DFT results

PBEsol on r2SCAN+rVV10 geometries predicts that rock-salt MgO with 1 Al for Mg and 1 N for O in 16 formula units (lowest arrangement found, stress-free, space group I4mm, pseudocubic axes a ≤ b ≤ c) (remark: not checked against measurements) has an a-axis Born effective charge averaged over the O atoms of -2.00 e, an average Born effective charge of O along the b axis of -2.01 e, a Born effective charge along c averaged over all O ions of -2.01 e, an a-axis Born effective charge averaged over the N atoms of -2.41 e, an average Born effective charge of N along the b axis of -2.08 e and a Born effective charge along c averaged over all N ions of -2.08 e.
PBEsol on r2SCAN+rVV10 geometries predicts that perovskite-phase BaZrO₃ with 1 zinc and 2 tantalum co-substituted for zirconium in every 8 formula units (stress-free P4/mmm structure, most stable ordering found, pseudocubic frame with a ≤ b ≤ c) (remark: not checked against measurements; its symmetry isn't settled) has an a-axis Born effective charge averaged over the O atoms of -2.91 e, an average Born effective charge of O along the b axis of -2.90 e and a Born effective charge along c averaged over all O ions of -2.90 e.
PBEsol on r2SCAN+rVV10 geometries gives a coherent periodic TiO₂/HfO₂ multilayer in the anatase structure with (100)-oriented layers (2 and 1 cation planes in turn, stress-free, space group Imma, the ideal anatase cell's axes) (remark: not checked against measurements; functionals give different space groups) an a-axis Born effective charge averaged over the O atoms of -3.08 e, an average Born effective charge of O along the b axis of -2.99 e and a Born effective charge along c averaged over all O ions of -2.74 e.
PBEsol on r2SCAN+rVV10 geometries gives defective BaZrO₃ in the perovskite structure with 1 O vacancy and 1 Zr-site Ba per 8 f.u. (most favorable arrangement found, cell and ions relaxed, space group P1, referred to pseudo-cubic axes a ≤ b ≤ c) (remark: not checked against measurements) an a-axis Born effective charge averaged over the O atoms of -2.76 e, an average Born effective charge of O along the b axis of -2.86 e and a Born effective charge along c averaged over all O ions of -2.86 e.